single Cu atom on freestanding monolayer 1H-WS2 with one W and three adjacent S atoms removed from the upper face, relaxed adsorption geometry, approach from above, periodic sheet of 77 atoms
functional: HSE06+rVV10 on r²SCAN+rVV10 geometries
E_HOMO vs. vacuum level on the side with the atom: -5.91 eV
bottom empty electronic level, measured from the vacuum level on the side where the atom sits: -5.21 eV

splitting of chemisorbed SiHCl3 into adsorbed SiHCl2 and a chlorine adatom on Si-terminated NiSi2(111)
functional: harmonic transition-state theory on optB88-vdW//rev-vdW-DF2
remark: the same calculation in rev-vdW-DF2 missed its lab check on barriers
log10 kf(200 °C) in s⁻¹: 7.2
log10 kf(300 °C) in s⁻¹: 8.1
log10 kf(400 °C) in s⁻¹: 8.7
log10 of the reverse rate constant in s⁻¹ at 300 °C, per site at unit coverages: 0.3
reactive sticking coefficient at 300 °C (log10): -3.8

Si₂Ge-back-bonded Ge dangling bond near the interface of SiO2 with strain-free Si0.5Ge0.5(001), 1.4 Å into the Si0.5Ge0.5 from interface 1, total charge 0, reaction: Ge• + H2 → Ge-H + H
functional: HISS
remark: one path at one site in one model; the released atom ends up bonded, not free; an end point may not be fully relaxed; the same calculation in HSE06 missed its lab check
forward reaction barrier: 1.36 eV
barrier height for the reverse reaction: 0.96 eV
energy difference between final and initial states, E_f − Ei: 0.40 eV

*TiNI3 → *TiNI2 + *I on the N/Ti-terminated TiN(100) facet
functional: harmonic transition-state theory on r²SCAN+rVV10//rev-vdW-DF2
remark: the same calculation in rev-vdW-DF2 missed its lab check on barriers
log10 kf(200 °C) in s⁻¹: 8.9
log10 kf(300 °C) in s⁻¹: 9.5
log10 kf(400 °C) in s⁻¹: 9.9
log10 of the reverse rate constant in s⁻¹ at 300 °C, per site at unit coverages: 9.6

the gas-phase dissociation InH2Br⁺ → InHBr + H⁺
functional: ωB97M-V//ωB97X-D3(BJ)
remark: not checked against measurements
ΔE of dissociation at 0 K: 6.70 eV

MgO in #225, oxygen vacancies, neutral, defect concentration 1 × 10²⁰ cm⁻³
functional: r²SCAN + T-matrix and Boltzmann transport
remark: this method missed its lab check; the change in the bonds probably reaches beyond the atoms calculated; a lower structure may have been missed; this charge state may not be the stable one
suppression of the phonon thermal conductivity at 300 K: 7.0 %
added lattice thermal resistivity Δ(1/κL) at 300 K: 1.4 m K/kW

gas-phase reaction SiH3(tBu) → SiH3 + tBu
functional: r²SCAN-D4//PBE0-D3(BJ)
bond dissociation enthalpy, ΔH_298: 290.9 kJ mol⁻¹

ZnGaInO4 in #10, gallium-site platinum (Pt_Ga), Ga and Zn ordered in rows, charge 0, spin 1/2, about Cs symmetry, nucleus: Zn with 4 O at 1.98 to 2.01 Å, 3.11 Å from the atom with the most spin, mean of 2 alike
functional: HSE
⁶⁷Zn quadrupolar coupling constant CQ: 6.23 MHz
η_EFG: 0.70
∫(ρ↑ − ρ↓) dV over the atom's Voronoi cell: 0.012 electrons
spin-up minus spin-down s occupation in the atom's PAW sphere: -0.001 electrons
net p-electron spin within the atom's projector augmented-wave sphere: -0.001 electrons
atomic d spin population ρd (PAW sphere): 0.006 electrons

the reaction CH3* → CH2* + H* on Al/Ni-terminated NiAl(110) precovered with 5.3 CH3 per nm², 0.94 nm² cell
functional: RPBE//rev-vdW-DF2
remark: not checked against measurements
reaction energy E_rxn, non-interacting separate adsorbates: 0.34 eV

sodium–aluminum neutral-atom pair in isolation, lowest potential curve found, separated-atom asymptote set to zero
functional: scalar-relativistic LDA
remark: not checked against measurements
interaction potential at an internuclear distance of 1.4 Å: 8.496 eV
interaction potential at an internuclear distance of 1.5 Å: 6.327 eV
interaction potential at an internuclear distance of 1.6 Å: 4.728 eV
interaction potential at an internuclear distance of 1.8 Å: 2.574 eV
interaction potential at an internuclear distance of 2 Å: 1.119 eV
interaction potential at an internuclear distance of 2.2 Å: 0.163 eV

vacant O site with 2 hydrogen atoms introduced, located close to where amorphous Al2O3 meets the (001) face of bixbyite In2O3, in the amorphous Al2O3, 0.1 Å away from interface 1
functional: TASK
remark: one site in one model; one charge is only metastable; the passivant doesn't stay bonded at the defect; its depth differs with its charge; the same calculation in HSE06 missed its lab check
+2/+1 thermodynamic transition level with respect to the VBM of bixbyite In2O3: 5.16 eV
+2/0 thermodynamic transition level with respect to the VBM of bixbyite In2O3: 2.76 eV

product complex of the gas-phase reaction Si(CH3)2(N(CH3)2)2 + Si(NH2)4 → Si(CH3)2(NH2)(N(CH3)2) + Si(NH2)3(N(CH3)2), singlet; second reactant: a molecular model of an amino group; surface modeled: silicon nitride
functional: ωB97X-D3(BJ)
Si-N distance (shorter bond that the reaction breaks): 3.71 Å
Si-N Mayer bond order (shorter bond that the reaction breaks): 0.00
Si-N distance (longer bond that the reaction breaks): 4.15 Å
Si-N Mayer bond order (longer bond that the reaction breaks): 0.00
Si–N distance for the shorter bond formed in the reaction: 1.72 Å
Mayer bond order (MBO) of the shorter Si–N bond made in the reaction: 1.21